Relaxed structures from a DFT study of Zr on Ag's site at the 1/2⟨110⟩ edge dislocation in Ag (Fm-3m)

They can include metastable forms and reference structures, such as a clean host or a free molecule. Learned potentials proposed many of the starting structures, and made any amorphous part.

The defect in the dipole's cell (Ag743Zr), relaxed in PBEsol with the first 502 atoms held:
744
Lattice="44.7243 0 0 0.0742 28.0606 2.4825 0 0 9.93" pbc="T T T"
Ag 17.828 1.309 0.727
Ag 14.84 1.382 0.706
Ag 21.371 8.113 0.733
Ag 26.768 0.944 0.816
Ag 29.738 0.881 0.825
Ag 32.713 0.858 0.827
Ag 35.686 0.871 0.828
Ag 38.652 0.923 0.821
Ag 41.619 1.02 0.801
Ag 23.794 1.052 0.793
Ag 20.813 1.187 0.76
Ag 2.205 8.219 0.763
Ag 18.615 8.267 0.823
Ag 4.942 8.344 0.886
Ag 15.89 8.344 0.969
Ag 7.666 8.354 1.034
Ag 10.408 8.318 1.119
Ag 13.159 8.323 1.093
Ag 7.291 3.689 1.427
Ag 10.323 3.689 1.405
Ag 13.361 3.683 1.412
Ag 16.388 3.652 1.448
Ag 22.384 3.413 1.539
Ag 1.283 3.509 1.516
Ag 19.396 3.549 1.497
Ag 4.277 3.631 1.471
Ag 28.517 10.221 1.529
Ag 31.339 10.193 1.513
Ag 34.165 10.188 1.512
Ag 36.99 10.206 1.524
Ag 39.812 10.262 1.542
Ag 28.304 3.215 1.581
Ag 31.247 3.175 1.585
Ag 34.188 3.17 1.587
Ag 37.128 3.201 1.586
Ag 25.353 3.294 1.567
Ag 40.073 3.27 1.574
Ag 43.03 3.377 1.551
Ag 25.702 10.288 1.553
Ag 22.903 10.407 1.585
Ag 42.62 10.367 1.566
Ag 20.121 10.562 1.635
Ag 39.712 17.345 1.584
Ag 25.831 17.373 1.585
Ag 17.342 10.686 1.708
Ag 23.053 17.515 1.652
Ag 20.268 17.665 1.696
Ag 17.464 17.769 1.726
Ag 14.562 10.723 1.789
Ag 8.808 5.973 2.09
Ag 11.844 5.965 2.076
Ag 14.892 5.957 2.115
Ag 32.773 19.72 2.148
Ag 17.975 5.896 2.209
Ag 5.738 5.956 2.161
Ag 30.025 19.703 2.204
Ag 35.52 19.691 2.205
Ag 41.464 5.625 2.344
Ag 23.972 5.651 2.331
Ag 44.409 5.737 2.311
Ag 21.005 5.773 2.288
Ag 2.676 5.865 2.253
Ag 32.761 12.556 2.338
Ag 27.299 19.698 2.344
Ag 38.246 19.675 2.345
Ag 29.819 5.511 2.363
Ag 32.726 5.492 2.366
Ag 35.631 5.503 2.367
Ag 38.542 5.545 2.361
Ag 26.904 5.562 2.354
Ag 27.154 12.611 2.386
Ag 29.958 12.569 2.353
Ag 35.565 12.558 2.35
Ag 38.371 12.588 2.378
Ag 24.356 12.707 2.422
Ag 41.173 12.672 2.41
Ag 21.567 12.853 2.458
Ag 18.78 12.996 2.5
Ag 24.57 19.807 2.48
Ag 40.269 26.726 2.541
Ag 25.29 26.754 2.535
Ag 22.306 26.885 2.501
Ag 19.326 27.015 2.471
Ag 16.354 27.112 2.452
Ag 15.985 13.076 2.55
Ag 21.801 19.961 2.551
Ag 18.983 20.08 2.573
Ag 31.277 26.631 2.572
Ag 34.289 26.625 2.573
Ag 37.287 26.649 2.564
Ag 28.276 26.666 2.561
Ag 19.32 1.252 3.226
Ag 13.339 1.399 3.183
Ag 16.335 1.353 3.197
Ag 31.307 7.837 3.17
Ag 34.17 7.833 3.171
Ag 25.595 7.933 3.179
Ag 28.447 7.867 3.174
Ag 37.033 7.854 3.174
Ag 39.893 7.911 3.177
Ag 22.768 8.042 3.195
Ag 42.737 8.008 3.181
Ag 0.821 8.142 3.21
Ag 28.582 14.949 3.192
Ag 31.373 14.935 3.154
Ag 34.161 14.929 3.153
Ag 36.953 14.933 3.188
Ag 25.787 15.014 3.243
Ag 39.749 14.986 3.238
Ag 28.253 0.907 3.305
Ag 31.225 0.865 3.309
Ag 34.2 0.86 3.31
Ag 37.169 0.891 3.308
Ag 25.282 0.993 3.289
Ag 40.134 0.966 3.295
Ag 22.304 1.118 3.26
Ag 43.105 1.082 3.269
Ag 19.987 8.192 3.252
Ag 3.578 8.291 3.299
Ag 22.998 15.146 3.287
Ag 20.211 15.298 3.324
Ag 17.251 8.322 3.375
Ag 6.304 8.363 3.445
Ag 17.415 15.407 3.36
Ag 20.63 22.358 3.43
Ag 17.692 22.455 3.404
Ag 14.527 8.338 3.522
Ag 23.609 22.231 3.481
Ag 9.034 8.334 3.572
Ag 11.785 8.315 3.603
Ag 26.657 22.117 3.568
Ag 38.895 22.092 3.571
Ag 29.737 22.073 3.653
Ag 32.779 22.068 3.678
Ag 35.819 22.06 3.653
Ag 5.781 3.67 3.93
Ag 8.806 3.692 3.894
Ag 11.843 3.686 3.887
Ag 14.876 3.675 3.91
Ag 32.771 17.316 3.92
Ag 35.542 17.3 3.949
Ag 23.871 3.349 4.037
Ag 41.549 3.32 4.047
Ag 44.516 3.442 4.017
Ag 20.892 3.481 4.002
Ag 2.778 3.575 3.977
Ag 17.894 3.609 3.955
Ag 27.108 10.249 4.022
Ag 29.928 10.204 4.002
Ag 32.752 10.188 3.993
Ag 35.578 10.193 3.999
Ag 38.402 10.228 4.015
Ag 24.3 10.341 4.05
Ag 41.218 10.309 4.035
Ag 27.222 17.332 4.026
Ag 30.001 17.311 3.951
Ag 38.321 17.31 4.025
Ag 26.83 3.249 4.058
Ag 29.776 3.19 4.066
Ag 32.718 3.168 4.068
Ag 35.658 3.181 4.069
Ag 38.599 3.23 4.064
Ag 44.016 10.436 4.065
Ag 21.511 10.482 4.09
Ag 24.442 17.438 4.104
Ag 18.733 10.634 4.151
Ag 15.952 10.715 4.233
Ag 21.663 17.594 4.159
Ag 18.868 17.723 4.195
Ag 22.225 24.591 4.223
Ag 19.252 24.716 4.192
Ag 13.175 10.72 4.3
Ag 31.262 24.349 4.346
Ag 34.299 24.343 4.347
Ag 28.23 24.369 4.316
Ag 37.328 24.352 4.319
Ag 25.218 24.456 4.268
Ag 16.433 5.937 4.64
Ag 7.278 5.972 4.6
Ag 10.327 5.968 4.559
Ag 13.363 5.963 4.571
Ag 31.397 19.716 4.645
Ag 34.149 19.71 4.645
Ag 19.499 5.839 4.736
Ag 4.199 5.92 4.693
Ag 28.363 5.532 4.842
Ag 31.273 5.498 4.847
Ag 34.178 5.494 4.849
Ag 37.086 5.52 4.848
Ag 25.441 5.602 4.827
Ag 40.001 5.581 4.837
Ag 22.495 5.708 4.795
Ag 42.932 5.678 4.812
Ag 1.173 5.801 4.769
Ag 31.359 12.56 4.825
Ag 34.163 12.555 4.823
Ag 36.968 12.568 4.845
Ag 28.661 19.69 4.751
Ag 36.885 19.673 4.752
Ag 28.556 12.584 4.85
Ag 39.773 12.623 4.877
Ag 25.754 12.651 4.886
Ag 22.96 12.776 4.922
Ag 25.937 19.738 4.901
Ag 17.839 27.069 4.942
Ag 20.174 12.93 4.96
Ag 17.383 13.045 5.007
Ag 23.192 19.886 5.006
Ag 20.397 20.026 5.048
Ag 26.782 26.703 5.033
Ag 38.779 26.68 5.037
Ag 23.798 26.817 5.001
Ag 20.815 26.952 4.968
Ag 29.774 26.643 5.051
Ag 32.783 26.625 5.056
Ag 35.791 26.632 5.053
Ag 32.767 14.932 5.63
Ag 35.556 14.927 5.65
Ag 20.813 1.187 5.725
Ag 17.828 1.309 5.692
Ag 14.84 1.382 5.671
Ag 29.877 7.848 5.654
Ag 32.739 7.832 5.652
Ag 35.602 7.84 5.655
Ag 27.019 7.895 5.659
Ag 38.464 7.878 5.658
Ag 24.177 7.982 5.667
Ag 41.318 7.954 5.66
Ag 21.371 8.113 5.698
Ag 44.147 8.07 5.673
Ag 2.206 8.219 5.728
Ag 29.979 14.938 5.652
Ag 38.352 14.95 5.695
Ag 27.184 14.973 5.7
Ag 24.391 15.073 5.749
Ag 26.768 0.944 5.781
Ag 29.738 0.881 5.79
Ag 32.713 0.858 5.792
Ag 35.686 0.87 5.793
Ag 38.651 0.923 5.786
Ag 41.619 1.02 5.766
Ag 23.794 1.052 5.758
Ag 18.615 8.267 5.788
Ag 21.605 15.224 5.789
Ag 18.814 15.36 5.824
Ag 4.942 8.344 5.851
Ag 15.89 8.344 5.934
Ag 22.113 22.297 5.934
Ag 19.157 22.411 5.897
Ag 7.666 8.354 5.999
Ag 25.123 22.168 6.002
Ag 10.408 8.318 6.084
Ag 13.159 8.323 6.058
Ag 28.201 22.086 6.099
Ag 37.353 22.067 6.1
Ag 31.261 22.07 6.155
Ag 34.295 22.064 6.155
Ag 4.277 3.631 6.436
Ag 7.291 3.689 6.392
Ag 10.324 3.689 6.37
Ag 13.361 3.683 6.378
Ag 16.388 3.652 6.413
Ag 31.386 17.315 6.411
Ag 34.156 17.31 6.41
Ag 28.304 3.215 6.546
Ag 25.353 3.294 6.532
Ag 40.073 3.27 6.54
Ag 22.384 3.413 6.504
Ag 43.03 3.377 6.516
Ag 1.283 3.509 6.481
Ag 19.396 3.549 6.462
Ag 28.517 10.221 6.494
Ag 31.34 10.193 6.478
Ag 34.165 10.188 6.477
Ag 36.99 10.206 6.489
Ag 25.702 10.289 6.518
Ag 39.812 10.262 6.507
Ag 42.62 10.367 6.531
Ag 28.612 17.314 6.467
Ag 36.931 17.296 6.466
Ag 39.712 17.345 6.549
Ag 25.831 17.373 6.55
Ag 31.247 3.175 6.55
Ag 34.188 3.17 6.552
Ag 37.128 3.201 6.55
Ag 22.903 10.407 6.55
Ag 20.121 10.562 6.6
Ag 23.053 17.515 6.617
Ag 17.343 10.687 6.673
Ag 20.268 17.665 6.661
Ag 17.464 17.769 6.691
Ag 23.719 24.522 6.727
Ag 20.736 24.657 6.689
Ag 17.773 24.765 6.664
Ag 14.563 10.723 6.754
Ag 32.781 24.347 6.833
Ag 35.816 24.342 6.819
Ag 26.722 24.403 6.775
Ag 29.744 24.354 6.817
Ag 38.835 24.379 6.779
Ag 11.843 5.965 7.041
Ag 5.738 5.956 7.126
Ag 8.807 5.973 7.055
Ag 14.893 5.957 7.08
Ag 32.773 19.72 7.113
Ag 2.676 5.865 7.218
Ag 17.974 5.896 7.174
Ag 30.026 19.703 7.169
Ag 35.52 19.691 7.17
Ag 29.819 5.511 7.328
Ag 32.726 5.492 7.331
Ag 35.631 5.503 7.332
Ag 38.542 5.546 7.326
Ag 26.904 5.562 7.319
Ag 41.464 5.625 7.309
Ag 23.972 5.651 7.296
Ag 44.409 5.737 7.276
Ag 21.005 5.773 7.252
Ag 29.958 12.569 7.318
Ag 32.761 12.556 7.303
Ag 35.565 12.558 7.314
Ag 38.371 12.589 7.343
Ag 27.299 19.698 7.309
Ag 38.246 19.675 7.31
Ag 27.154 12.611 7.351
Ag 24.356 12.707 7.386
Ag 41.173 12.673 7.375
Ag 21.567 12.853 7.423
Ag 24.57 19.807 7.445
Ag 19.326 27.015 7.436
Ag 16.354 27.112 7.416
Ag 18.78 12.996 7.465
Ag 15.985 13.076 7.515
Ag 21.801 19.961 7.516
Ag 18.983 20.08 7.538
Ag 31.277 26.631 7.537
Ag 34.289 26.625 7.538
Ag 37.287 26.649 7.529
Ag 28.276 26.666 7.526
Ag 40.269 26.726 7.506
Ag 25.29 26.754 7.5
Ag 22.306 26.885 7.466
Ag 13.339 1.398 8.148
Ag 31.307 7.837 8.135
Ag 34.17 7.833 8.136
Ag 25.595 7.933 8.144
Ag 28.447 7.867 8.139
Ag 37.033 7.854 8.139
Ag 39.893 7.911 8.141
Ag 42.737 8.008 8.146
Ag 31.374 14.934 8.119
Ag 34.161 14.929 8.118
Ag 22.304 1.118 8.225
Ag 43.105 1.082 8.234
Ag 19.32 1.252 8.191
Ag 16.335 1.353 8.162
Ag 22.768 8.043 8.16
Ag 0.821 8.142 8.175
Ag 19.987 8.192 8.217
Ag 28.582 14.949 8.157
Ag 36.954 14.932 8.153
Ag 25.787 15.014 8.208
Ag 39.749 14.986 8.203
Ag 28.253 0.907 8.27
Ag 31.225 0.865 8.274
Ag 34.2 0.86 8.275
Ag 37.169 0.891 8.273
Ag 25.282 0.993 8.254
Ag 40.134 0.966 8.26
Ag 3.578 8.291 8.264
Ag 17.251 8.322 8.34
Ag 22.998 15.146 8.252
Ag 20.211 15.298 8.289
Ag 17.414 15.407 8.325
Ag 6.304 8.363 8.41
Ag 23.609 22.231 8.445
Ag 20.63 22.358 8.395
Ag 17.692 22.455 8.369
Ag 9.034 8.333 8.537
Ag 14.527 8.338 8.487
Ag 26.657 22.117 8.533
Ag 38.895 22.092 8.536
Ag 11.785 8.315 8.568
Ag 29.736 22.073 8.618
Ag 32.778 22.068 8.644
Ag 35.819 22.06 8.618
Ag 2.778 3.575 8.942
Ag 17.894 3.609 8.92
Ag 5.782 3.67 8.895
Ag 8.805 3.692 8.86
Ag 11.843 3.686 8.852
Ag 14.877 3.675 8.874
Ag 30 17.311 8.915
Ag 32.771 17.316 8.884
Ag 35.542 17.3 8.913
Ag 26.83 3.249 9.023
Ag 29.776 3.19 9.031
Ag 32.718 3.168 9.033
Ag 35.658 3.181 9.034
Ag 38.599 3.23 9.029
Ag 23.871 3.349 9.002
Ag 41.55 3.319 9.012
Ag 44.516 3.442 8.982
Ag 20.893 3.481 8.967
Ag 27.108 10.249 8.987
Ag 29.928 10.204 8.967
Ag 32.752 10.188 8.958
Ag 35.578 10.193 8.964
Ag 38.402 10.228 8.98
Ag 24.3 10.341 9.015
Ag 41.218 10.309 9
Ag 44.016 10.436 9.03
Ag 27.222 17.332 8.99
Ag 38.321 17.309 8.989
Ag 21.51 10.483 9.055
Ag 18.732 10.634 9.116
Ag 24.442 17.438 9.068
Ag 21.663 17.594 9.123
Ag 15.952 10.715 9.198
Ag 18.868 17.723 9.159
Ag 25.218 24.456 9.233
Ag 22.225 24.591 9.188
Ag 19.252 24.716 9.157
Ag 13.175 10.721 9.265
Ag 31.262 24.349 9.311
Ag 34.3 24.343 9.312
Ag 28.231 24.369 9.281
Ag 37.328 24.352 9.284
Ag 10.328 5.968 9.524
Ag 13.363 5.963 9.535
Ag 16.434 5.937 9.606
Ag 7.278 5.973 9.566
Ag 31.397 19.716 9.609
Ag 34.149 19.71 9.609
Ag 1.173 5.801 9.734
Ag 19.5 5.839 9.701
Ag 4.199 5.92 9.658
Ag 28.661 19.69 9.715
Ag 36.885 19.673 9.716
Ag 28.363 5.532 9.807
Ag 31.273 5.498 9.812
Ag 34.178 5.494 9.814
Ag 37.086 5.52 9.813
Ag 25.441 5.602 9.792
Ag 40.001 5.581 9.802
Ag 22.495 5.708 9.76
Ag 42.932 5.678 9.777
Ag 28.556 12.584 9.816
Ag 31.36 12.56 9.79
Ag 34.163 12.555 9.788
Ag 36.968 12.568 9.81
Ag 39.773 12.623 9.842
Ag 25.754 12.651 9.851
Ag 22.961 12.776 9.887
Ag 20.174 12.93 9.925
Ag 25.937 19.739 9.865
Ag 20.815 26.952 9.932
Ag 17.839 27.069 9.906
Ag 17.383 13.045 9.972
Ag 23.192 19.886 9.97
Ag 20.397 20.026 10.012
Ag 29.774 26.643 10.015
Ag 32.783 26.625 10.02
Ag 35.791 26.632 10.017
Ag 26.782 26.703 9.997
Ag 38.779 26.68 10.001
Ag 23.798 26.817 9.965
Ag 29.877 7.848 10.619
Ag 32.739 7.832 10.617
Ag 35.602 7.84 10.62
Ag 27.019 7.895 10.624
Ag 38.464 7.878 10.623
Ag 24.177 7.982 10.632
Ag 41.318 7.954 10.625
Ag 44.147 8.07 10.638
Ag 29.979 14.938 10.616
Ag 32.767 14.932 10.595
Ag 35.557 14.928 10.613
Ag 38.352 14.95 10.66
Ag 27.184 14.973 10.664
Ag 24.391 15.073 10.713
Ag 21.605 15.224 10.753
Ag 18.814 15.36 10.788
Ag 22.113 22.297 10.898
Ag 19.158 22.411 10.861
Ag 25.123 22.168 10.966
Ag 28.2 22.085 11.064
Ag 31.261 22.07 11.119
Ag 34.295 22.064 11.119
Ag 37.354 22.067 11.065
Ag 28.612 17.314 11.432
Ag 31.387 17.315 11.375
Ag 34.156 17.31 11.374
Ag 36.93 17.296 11.43
Ag 17.773 24.765 11.628
Ag 26.722 24.403 11.739
Ag 38.835 24.379 11.743
Ag 23.719 24.522 11.691
Ag 20.736 24.657 11.653
Ag 32.781 24.346 11.797
Ag 35.816 24.342 11.783
Ag 29.744 24.354 11.781
Ag 2.852 1.279 0.738
Ag 5.831 1.375 0.708
Ag 8.821 1.408 0.698
Ag 11.838 1.412 0.701
Ag 44.59 1.153 0.773
Ag 0.684 10.511 1.605
Ag 3.463 10.659 1.668
Ag 42.487 17.479 1.653
Ag 0.55 17.631 1.697
Ag 3.354 17.749 1.723
Ag 14.649 17.822 1.748
Ag 6.243 10.731 1.751
Ag 9.02 10.73 1.818
Ag 11.791 10.717 1.832
Ag 6.172 17.795 1.757
Ag 8.998 17.844 1.756
Ag 11.824 17.843 1.76
Ag 43.965 12.809 2.443
Ag 7.436 27.155 2.442
Ag 10.417 27.189 2.447
Ag 13.384 27.163 2.446
Ag 2.025 12.958 2.482
Ag 4.818 13.065 2.53
Ag 40.975 19.774 2.483
Ag 43.248 26.848 2.509
Ag 1.493 26.992 2.481
Ag 4.472 27.09 2.453
Ag 7.613 13.103 2.58
Ag 10.405 13.102 2.605
Ag 13.192 13.099 2.594
Ag 43.74 19.926 2.56
Ag 1.825 20.054 2.569
Ag 4.675 20.141 2.602
Ag 7.563 20.19 2.603
Ag 10.428 20.205 2.577
Ag 13.281 20.193 2.588
Ag 16.137 20.155 2.579
Ag 1.36 1.218 3.238
Ag 4.34 1.331 3.207
Ag 7.324 1.395 3.187
Ag 10.328 1.412 3.18
Ag 42.539 15.107 3.28
Ag 0.603 15.262 3.317
Ag 3.396 15.385 3.352
Ag 6.199 15.439 3.399
Ag 9.004 15.477 3.41
Ag 11.807 15.478 3.413
Ag 14.612 15.458 3.393
Ag 0.188 22.327 3.436
Ag 3.125 22.435 3.408
Ag 6.053 22.503 3.384
Ag 8.971 22.541 3.392
Ag 11.875 22.543 3.391
Ag 14.778 22.516 3.392
Ag 41.938 22.198 3.485
Ag 2.073 10.589 4.116
Ag 41.1 17.404 4.104
Ag 4.852 10.707 4.189
Ag 43.878 17.556 4.159
Ag 1.946 17.695 4.193
Ag 4.76 17.786 4.221
Ag 7.585 17.833 4.24
Ag 10.412 17.846 4.242
Ag 13.238 17.835 4.237
Ag 16.058 17.8 4.22
Ag 43.325 24.557 4.232
Ag 1.572 24.686 4.197
Ag 4.529 24.784 4.171
Ag 7.474 24.845 4.163
Ag 16.299 24.805 4.175
Ag 10.417 24.868 4.168
Ag 13.356 24.855 4.172
Ag 7.633 10.736 4.271
Ag 10.406 10.719 4.315
Ag 40.336 24.427 4.272
Ag 42.57 12.735 4.908
Ag 0.633 12.887 4.943
Ag 39.608 19.71 4.902
Ag 2.988 27.043 4.946
Ag 5.954 27.136 4.921
Ag 14.87 27.144 4.93
Ag 8.923 27.173 4.924
Ag 11.897 27.173 4.929
Ag 3.42 13.019 4.987
Ag 6.216 13.082 5.043
Ag 42.35 19.851 5.011
Ag 41.758 26.785 5.008
Ag 44.738 26.916 4.976
Ag 9.01 13.103 5.079
Ag 11.798 13.102 5.086
Ag 14.588 13.09 5.057
Ag 0.42 19.993 5.053
Ag 3.238 20.1 5.062
Ag 17.562 20.122 5.059
Ag 6.118 20.167 5.062
Ag 9.006 20.198 5.065
Ag 11.849 20.2 5.067
Ag 14.71 20.178 5.064
Ag 44.594 1.149 5.736
Ag 2.852 1.277 5.704
Ag 5.831 1.372 5.676
Ag 8.822 1.406 5.664
Ag 11.835 1.407 5.663
Ag 41.145 15.038 5.743
Ag 43.931 15.182 5.781
Ag 1.995 15.327 5.817
Ag 4.795 15.426 5.853
Ag 16.014 15.438 5.86
Ag 7.602 15.47 5.883
Ag 10.408 15.477 5.898
Ag 13.212 15.469 5.887
Ag 43.434 22.263 5.939
Ag 1.666 22.381 5.901
Ag 4.594 22.471 5.871
Ag 7.509 22.524 5.865
Ag 10.417 22.542 5.872
Ag 13.324 22.532 5.874
Ag 16.234 22.489 5.879
Ag 40.425 22.137 6.005
Ag 0.683 10.51 6.568
Ag 3.463 10.657 6.633
Ag 42.488 17.477 6.617
Ag 6.002 24.833 6.634
Ag 8.942 24.86 6.648
Ag 6.243 10.727 6.717
Ag 0.544 17.628 6.661
Ag 3.347 17.743 6.685
Ag 6.171 17.813 6.713
Ag 9.003 17.838 6.72
Ag 11.829 17.841 6.723
Ag 14.649 17.821 6.712
Ag 41.833 24.489 6.733
Ag 0.094 24.621 6.694
Ag 3.055 24.739 6.665
Ag 14.827 24.834 6.654
Ag 11.882 24.862 6.652
Ag 9.02 10.727 6.782
Ag 11.792 10.713 6.796
Ag 43.963 12.809 7.407
Ag 2.022 12.949 7.445
Ag 40.974 19.775 7.448
Ag 1.503 26.982 7.442
Ag 4.473 27.089 7.417
Ag 7.437 27.154 7.406
Ag 10.408 27.177 7.408
Ag 13.383 27.162 7.41
Ag 4.818 13.063 7.493
Ag 7.614 13.101 7.542
Ag 43.74 19.925 7.517
Ag 1.826 20.05 7.549
Ag 4.676 20.137 7.523
Ag 7.562 20.184 7.524
Ag 13.28 20.192 7.544
Ag 16.136 20.154 7.545
Ag 43.25 26.848 7.473
Ag 10.409 13.091 7.569
Ag 13.193 13.098 7.558
Ag 10.427 20.199 7.557
Ag 10.327 1.41 8.144
Ag 1.361 1.216 8.201
Ag 4.34 1.331 8.171
Ag 7.325 1.395 8.151
Ag 42.539 15.107 8.246
Ag 0.599 15.258 8.283
Ag 3.386 15.366 8.311
Ag 6.053 22.519 8.342
Ag 6.199 15.444 8.35
Ag 9.013 15.458 8.371
Ag 11.81 15.473 8.379
Ag 14.612 15.459 8.359
Ag 41.939 22.198 8.448
Ag 0.195 22.325 8.399
Ag 3.133 22.43 8.37
Ag 8.961 22.535 8.353
Ag 11.868 22.54 8.354
Ag 14.778 22.514 8.357
Ag 2.074 10.589 9.082
Ag 41.101 17.404 9.068
Ag 43.878 17.557 9.127
Ag 4.529 24.788 9.137
Ag 7.474 24.849 9.129
Ag 16.299 24.805 9.14
Ag 10.413 24.866 9.132
Ag 13.356 24.854 9.132
Ag 4.852 10.707 9.155
Ag 7.633 10.736 9.236
Ag 1.943 17.69 9.156
Ag 4.749 17.765 9.172
Ag 7.596 17.813 9.192
Ag 10.416 17.841 9.205
Ag 13.238 17.835 9.204
Ag 16.057 17.8 9.185
Ag 40.336 24.427 9.238
Ag 43.326 24.556 9.192
Ag 1.575 24.685 9.161
Ag 10.405 10.719 9.281
Ag 42.57 12.735 9.874
Ag 0.632 12.885 9.909
Ag 39.602 19.709 9.867
Ag 44.738 26.917 9.939
Ag 2.989 27.04 9.912
Ag 5.955 27.132 9.891
Ag 14.87 27.143 9.894
Ag 8.922 27.17 9.89
Ag 11.897 27.174 9.891
Ag 3.421 13.02 9.952
Ag 6.216 13.088 10.003
Ag 9.01 13.104 10.044
Ag 14.589 13.091 10.022
Ag 42.34 19.851 9.975
Ag 0.394 19.995 10.018
Ag 3.232 20.101 10.025
Ag 17.568 20.122 10.024
Zr 6.119 20.167 10.029
Ag 9.01 20.198 10.03
Ag 11.875 20.2 10.032
Ag 14.719 20.177 10.029
Ag 41.758 26.784 9.972
Ag 11.799 13.099 10.052
Ag 41.146 15.038 10.707
Ag 43.932 15.183 10.749
Ag 1.997 15.328 10.781
Ag 4.796 15.422 10.818
Ag 16.014 15.438 10.824
Ag 7.602 15.464 10.849
Ag 7.526 22.547 10.846
Ag 10.423 22.547 10.839
Ag 13.324 22.532 10.837
Ag 16.233 22.49 10.844
Ag 10.407 15.477 10.862
Ag 13.211 15.469 10.856
Ag 43.433 22.262 10.902
Ag 1.659 22.386 10.868
Ag 4.578 22.49 10.851
Ag 40.427 22.136 10.969
Ag 3.039 24.756 11.637
Ag 6.001 24.827 11.613
Ag 14.825 24.834 11.619
Ag 8.958 24.881 11.621
Ag 11.887 24.867 11.616
Ag 41.834 24.488 11.697
Ag 0.088 24.625 11.659
